First-principles data

r²SCAN gives B12 Pa1 (Fm$\bar{3}$m) a spin polarization of the current (negative for minority spin) of 0.0 %, a minimum plasma energy ħω_p over all directions of 4.21 eV, a largest principal plasma frequency of 4.21 eV, a bulk resistivity times mean free path, ρ$_{0λ}$ of 13.3 10⁻¹⁶ Ω m², a resistivity times electron mean free path along the axis where the product is smallest of 13.3 10⁻¹⁶ Ω m² and a worst-axis ρλ product of 13.3 10⁻¹⁶ Ω m².
r²SCAN gives B2 Lu1 Re1 (Pnma) a spin polarization of the current (negative for minority spin) of 0.0 %, a minimum plasma energy ħω_p over all directions of 1.00 eV, a largest principal plasma frequency of 1.31 eV, a bulk resistivity times mean free path, ρ$_{0λ}$ of 102.8 10⁻¹⁶ Ω m², a resistivity times electron mean free path along the axis where the product is smallest of 83.9 10⁻¹⁶ Ω m² and a worst-axis ρλ product of 144.7 10⁻¹⁶ Ω m².
r²SCAN+rVV10 gives Al2 Cu1 Re2 (I4/mmm) a spin polarization of the current (negative for minority spin) of 0.0 %, a r.m.s. velocity on the Fermi surface of 4.93 10⁵ m/s, a minimum plasma energy ħω_p over all directions of 1.90 eV, a bulk resistivity times mean free path, ρ$_{0λ}$ of 17.5 10⁻¹⁶ Ω m², a resistivity times electron mean free path along the axis where the product is smallest of 12.9 10⁻¹⁶ Ω m² and a worst-axis ρλ product of 64.1 10⁻¹⁶ Ω m².
PBEsol predicts that Ta2Ni3P3 (Amm2) has a spin polarization of the current (negative for minority spin) of 0.0 %.
r²SCAN gives La1 Os2 Si2 (I4/mmm) a spin polarization of the current (negative for minority spin) of 0.0 %.
r²SCAN+rVV10 predicts that Pd1 Pt1 Te2 (R3m) has a spin polarization of the current (negative for minority spin) of 0.0 %, a r.m.s. velocity on the Fermi surface of 8.51 10⁵ m/s, a minimum plasma energy ħω_p over all directions of 4.94 eV, a bulk resistivity times mean free path, ρ$_{0λ}$ of 11.3 10⁻¹⁶ Ω m², a resistivity times electron mean free path along the axis where the product is smallest of 9.7 10⁻¹⁶ Ω m² and a worst-axis ρλ product of 17.0 10⁻¹⁶ Ω m².
r²SCAN+rVV10 predicts that Ni4Bi13I6 (P2/m) has a spin polarization of the current (negative for minority spin) of 0.0 %, a r.m.s. velocity on the Fermi surface of 5.51 10⁵ m/s, a minimum plasma energy ħω_p over all directions of 0.33 eV, a bulk resistivity times mean free path, ρ$_{0λ}$ of 48.9 10⁻¹⁶ Ω m², a resistivity times electron mean free path along the axis where the product is smallest of 19.2 10⁻¹⁶ Ω m² and a largest principal plasma frequency of 3.89 eV.
r²SCAN gives CaRhP (Pnma) a spin polarization of the current (negative for minority spin) of 0.0 %, a minimum plasma energy ħω_p over all directions of 1.83 eV, a largest principal plasma frequency of 3.63 eV, a bulk resistivity times mean free path, ρ$_{0λ}$ of 20.7 10⁻¹⁶ Ω m², a resistivity times electron mean free path along the axis where the product is smallest of 14.1 10⁻¹⁶ Ω m² and a worst-axis ρλ product of 43.0 10⁻¹⁶ Ω m².
r²SCAN gives In1 Ni2 Sc2 (P4/mbm) a spin polarization of the current (negative for minority spin) of 0.0 %, a minimum plasma energy ħω_p over all directions of 2.64 eV, a largest principal plasma frequency of 4.61 eV, a bulk resistivity times mean free path, ρ$_{0λ}$ of 18.2 10⁻¹⁶ Ω m², a resistivity times electron mean free path along the axis where the product is smallest of 11.5 10⁻¹⁶ Ω m² and a worst-axis ρλ product of 25.7 10⁻¹⁶ Ω m².
r²SCAN gives Ni1 P3 (Im$\bar{3}$) a spin polarization of the current (negative for minority spin) of 0.0 %, a minimum plasma energy ħω_p over all directions of 2.67 eV, a largest principal plasma frequency of 2.67 eV, a bulk resistivity times mean free path, ρ$_{0λ}$ of 21.5 10⁻¹⁶ Ω m², a resistivity times electron mean free path along the axis where the product is smallest of 21.5 10⁻¹⁶ Ω m² and a worst-axis ρλ product of 21.5 10⁻¹⁶ Ω m².
r²SCAN gives LaCrC2 (Pnma) a spin polarization of the current (negative for minority spin) of 0.0 %, a minimum plasma energy ħω_p over all directions of 1.42 eV, a largest principal plasma frequency of 2.05 eV, a bulk resistivity times mean free path, ρ$_{0λ}$ of 52.2 10⁻¹⁶ Ω m², a resistivity times electron mean free path along the axis where the product is smallest of 37.7 10⁻¹⁶ Ω m² and a worst-axis ρλ product of 69.9 10⁻¹⁶ Ω m².
r²SCAN+rVV10 gives In2MoS2 (P-3m1) a spin polarization of the current (negative for minority spin) of 0.0 %, a r.m.s. velocity on the Fermi surface of 10.77 10⁵ m/s, a bulk resistivity times mean free path, ρ$_{0λ}$ of 23.0 10⁻¹⁶ Ω m², a resistivity times electron mean free path along the axis where the product is smallest of 15.4 10⁻¹⁶ Ω m² and a largest principal plasma frequency of 6.28 eV.
r²SCAN gives Heusler Ir2MnAl (Fm-3m) a spin polarization of the current (negative for minority spin) of 0.0 %, a minimum plasma energy ħω_p over all directions of 4.56 eV, a largest principal plasma frequency of 4.56 eV, a bulk resistivity times mean free path, ρ$_{0λ}$ of 12.5 10⁻¹⁶ Ω m², a resistivity times electron mean free path along the axis where the product is smallest of 12.5 10⁻¹⁶ Ω m² and a worst-axis ρλ product of 12.5 10⁻¹⁶ Ω m².
r²SCAN+rVV10 gives W3NiB3 (Cmcm) a spin polarization of the current (negative for minority spin) of 0.0 %, a r.m.s. velocity on the Fermi surface of 5.01 10⁵ m/s, a minimum plasma energy ħω_p over all directions of 3.88 eV, a bulk resistivity times mean free path, ρ$_{0λ}$ of 14.8 10⁻¹⁶ Ω m², a resistivity times electron mean free path along the axis where the product is smallest of 13.3 10⁻¹⁶ Ω m² and a worst-axis ρλ product of 16.1 10⁻¹⁶ Ω m².
r²SCAN predicts that Mn3AgAu (P4/nmm) has a spin polarization of the current (negative for minority spin) of 0.0 %, a minimum plasma energy ħω_p over all directions of 1.54 eV, a largest principal plasma frequency of 5.03 eV, a bulk resistivity times mean free path, ρ$_{0λ}$ of 17.4 10⁻¹⁶ Ω m², a resistivity times electron mean free path along the axis where the product is smallest of 12.2 10⁻¹⁶ Ω m² and a worst-axis ρλ product of 130.8 10⁻¹⁶ Ω m².
r²SCAN gives Hf1 Mg1 Sb1 (I4/mmm) a spin polarization of the current (negative for minority spin) of 0.0 %, a minimum plasma energy ħω_p over all directions of 1.26 eV, a largest principal plasma frequency of 5.45 eV, a bulk resistivity times mean free path, ρ$_{0λ}$ of 17.5 10⁻¹⁶ Ω m², a resistivity times electron mean free path along the axis where the product is smallest of 12.1 10⁻¹⁶ Ω m² and a worst-axis ρλ product of 190.8 10⁻¹⁶ Ω m².
r²SCAN+rVV10 gives As2 Ba1 Mo2 (Amm2) a spin polarization of the current (negative for minority spin) of 0.0 %, a r.m.s. velocity on the Fermi surface of 1.95 10⁵ m/s, a minimum plasma energy ħω_p over all directions of 0.76 eV, a bulk resistivity times mean free path, ρ$_{0λ}$ of 53.5 10⁻¹⁶ Ω m², a resistivity times electron mean free path along the axis where the product is smallest of 25.3 10⁻¹⁶ Ω m² and a worst-axis ρλ product of 124.8 10⁻¹⁶ Ω m².
r²SCAN+rVV10 gives Nb6 O1 Sr1 (P4/nmm) a spin polarization of the current (negative for minority spin) of 0.0 %, a r.m.s. velocity on the Fermi surface of 3.52 10⁵ m/s, a minimum plasma energy ħω_p over all directions of 1.63 eV, a bulk resistivity times mean free path, ρ$_{0λ}$ of 9.5 10⁻¹⁶ Ω m², a resistivity times electron mean free path along the axis where the product is smallest of 6.7 10⁻¹⁶ Ω m² and a worst-axis ρλ product of 63.8 10⁻¹⁶ Ω m².
r²SCAN+rVV10 gives H5 K2 Pd1 (P4/mmm) a spin polarization of the current (negative for minority spin) of 0.0 %, a r.m.s. velocity on the Fermi surface of 7.84 10⁵ m/s, a minimum plasma energy ħω_p over all directions of 1.02 eV, a bulk resistivity times mean free path, ρ$_{0λ}$ of 48.9 10⁻¹⁶ Ω m², a resistivity times electron mean free path along the axis where the product is smallest of 20.7 10⁻¹⁶ Ω m² and a worst-axis ρλ product of 152.6 10⁻¹⁶ Ω m².
r²SCAN gives P1 Pt1 Sr1 (P$\bar{6}$m2) a spin polarization of the current (negative for minority spin) of 0.0 %, a minimum plasma energy ħω_p over all directions of 1.64 eV, a largest principal plasma frequency of 6.20 eV, a bulk resistivity times mean free path, ρ$_{0λ}$ of 15.1 10⁻¹⁶ Ω m², a resistivity times electron mean free path along the axis where the product is smallest of 10.8 10⁻¹⁶ Ω m² and a worst-axis ρλ product of 70.5 10⁻¹⁶ Ω m².
r²SCAN gives Al1 Fe3 H1 (Pm$\bar{3}$m) a spin polarization of the current (negative for minority spin) of 44 %.
r²SCAN predicts that Bi3 K1 Te1 Ti3 (R$\bar{3}$m) has a spin polarization of the current (negative for minority spin) of 0.0 %, a minimum plasma energy ħω_p over all directions of 0.30 eV, a largest principal plasma frequency of 2.96 eV, a bulk resistivity times mean free path, ρ$_{0λ}$ of 35.0 10⁻¹⁶ Ω m², a resistivity times electron mean free path along the axis where the product is smallest of 23.6 10⁻¹⁶ Ω m² and a r.m.s. velocity on the Fermi surface of 3.81 10⁵ m/s.
r²SCAN gives Ru1 Si2 Y2 (C2/m) a spin polarization of the current (negative for minority spin) of 26 %, a minimum plasma energy ħω_p over all directions of 1.76 eV, a largest principal plasma frequency of 2.34 eV, a bulk resistivity times mean free path, ρ$_{0λ}$ of 30.9 10⁻¹⁶ Ω m², a resistivity times electron mean free path along the axis where the product is smallest of 25.4 10⁻¹⁶ Ω m² and a worst-axis ρλ product of 43.3 10⁻¹⁶ Ω m².
r²SCAN+rVV10 gives Cs1 Ge4 Pt1 Rb2 (Pmmn) a spin polarization of the current (negative for minority spin) of 0.0 %, a r.m.s. velocity on the Fermi surface of 6.92 10⁵ m/s, a minimum plasma energy ħω_p over all directions of 0.25 eV, a bulk resistivity times mean free path, ρ$_{0λ}$ of 42.3 10⁻¹⁶ Ω m², a resistivity times electron mean free path along the axis where the product is smallest of 14.8 10⁻¹⁶ Ω m² and a largest principal plasma frequency of 4.92 eV.